Compound; Space group; Method; Calculated onset above band gap [eV]; Onset of direct absorption at 10 per μm [eV]; Direct absorption at 589 nm [per μm]; Efficiency of an ideal solar cell 0.5 μm thick by direct absorption [%]
trigonal gallium vanadium oxide (Ga4V2O9); P-3c1, No. 165; r2SCAN+U shifted to the HSE06 gap; 0.35; 5.08; 0.00; 3.1
Na2Sc2TiS6; C2/m; r2SCAN shifted to the HSE06 gap; 0.41; 2.37; 0.00; 13.5
monoclinic lithium cerium yttrium selenide (Li3CeY2Se6); C2/m, No. 12; r2SCAN shifted to the HSE06 gap; 0.70; 5.10; 0.00; 2.1
triclinic strontium tungsten nitride (Sr5W2N7); P-1, No. 2; r2SCAN shifted to the HSE06 gap; 0.11; 3.65; 0.00; 15.9
ScPSe4; C2/m; r2SCAN+rVV10 shifted to the HSE06 gap; 0.46; 2.28; 4.0; 19.9
rhombohedral Cl3I3KTa; R3m, No. 160; r2SCAN shifted to the HSE06 gap+SOC; 0.10; 1.99; 13; 27.1
rhombohedral barium gold arsenide (Ba2AuAs); R3m, No. 160; r2SCAN+rVV10 shifted to the HSE06 gap; 0.12; 1.48; 26; 28.8
triclinic C16H13BrFN3O2S; P-1, No. 2; r2SCAN+rVV10 shifted to the HSE06 gap; 0.05; 3.01; 0.00; 4.6
orthorhombic strontium nickel uranium selenide (SrNiUSe3); Cmcm, No. 63; r2SCAN shifted to the HSE06 gap; 0.17; 1.26; 20; 27.3
BaPd2Se4; P21/m; r2SCAN+rVV10 shifted to the HSE06 gap; 0.32; 1.94; 22; 23.8
hexagonal Rb3Sb; -; r2SCAN+rVV10 shifted to the HSE06 gap; 0.21; 1.84; 28; 18.2
FeMo3S4; P-1; r2SCAN shifted to the HSE06 gap; 0.06; 1.35; 28; 31.2